Calculated properties

At the r²SCAN level, PbSnBa2O6 [P4/mmm, No. 123] (2 + 2 superlattice) shows a formation energy of -2.17 eV/atom.
At the optB88-vdW level, CaGeN [P4/nmm, No. 129] shows a formation energy of -0.83 eV/atom.
At the PBEsol level, AuPtAg4 [P-3m1, No. 164] (2 + 2 superlattice) shows a formation energy of -0.02 eV/atom.
At the PBEsol level, ZnAuPtPd [P4/mmm, No. 123] (2 + 2 superlattice) shows a formation energy of -0.29 eV/atom.
According to r²SCAN, Fe4MnCoPt2 [P-6m2] (1 + 1 superlattice) (remark: doubtful) has a formation energy of -0.05 eV/atom.
At the r²SCAN level, WC-type RuB shows a formation energy of -0.36 eV/atom.
At the SevenNet-l3i5 (machine-learned potential) level, Ru2CaSiGe [I4mm, No. 107] shows a formation energy of -0.64 eV/atom.
At the r²SCAN level, Cd3MgS4 [R3m] shows a formation energy of -1.01 eV/atom.
According to MACE-MPA-0 (machine-learned potential), Y6AsPTe4 [P2_1/m, No. 11] (2 + 2 superlattice) has a formation energy of -1.48 eV/atom.
According to LAK, PbSnSb2O4Cl2 [Amm2, No. 38] has a formation energy of -1.56 eV/atom.
At the MACE-MPA-0 (machine-learned potential) level, TiNbCu4Al2 [P4/mmm] (2 + 2 superlattice) shows a formation energy of -0.17 eV/atom.
At the r²SCAN level, TiCo2CuAlGa [Pmc21] (2 + 2 superlattice) shows a formation energy of -0.31 eV/atom.
According to r²SCAN, GaAlSSe2 [Pmm2, No. 25] (2 + 2 superlattice) has a formation energy of -0.88 eV/atom.
At the MS-PBEl level, ordered Ta2.5Nb2.5Mn [Pmmm, No. 47] (1 + 1 superlattice) (remark: doubtful: it includes the strain energy of another functional's geometry) shows a formation energy of -0.01 eV/atom.
At the SCAN level, CoSi [Pnma] (remark: doubtful: it includes the strain energy of another functional's geometry) shows a formation energy of -0.46 eV/atom. Measurements on CoSi (FeSi type, P213) find a formation enthalpy of -24 kcal/mol.
According to PBEsol, fergusonite YNbO4 [C2/c] has a formation energy of -3.30 eV/atom.
According to PBEsol+D3(BJ), ZnBaO2 [R-3m, No. 166] has a formation energy of -2.01 eV/atom.
According to LDA, Sc4Os3Ru3Co2 [R-3m] (1 + 1 superlattice) (remark: doubtful: it includes the strain energy of another functional's geometry) has a formation energy of -0.36 eV/atom.
At the r²SCAN level, NiCoCr4B4 [Pmmn, No. 59] (2 + 2 superlattice) shows a formation energy of -0.25 eV/atom.
According to vdW-DF-cx, MgAgCa2 [P2_1/m, No. 11] has a formation energy of -0.18 eV/atom.
According to HSE06, RbKCdO2 [I4mm] has a formation energy of -1.05 eV/atom.
According to r2SCAN-L, PbGe5 [P2_1/m, No. 11] (remark: doubtful: it includes the strain energy of another functional's geometry) has a formation energy of 0.13 eV/atom.
According to LDA, TlLiBr2Cl2 [Cm, No. 8] (1 + 1 superlattice) has a formation energy of -1.25 eV/atom.
At the rSCAN level, SnAlTi6 [P-3m1, No. 164] (2 + 2 superlattice) (remark: doubtful: it includes the strain energy of another functional's geometry) shows a formation energy of -0.31 eV/atom.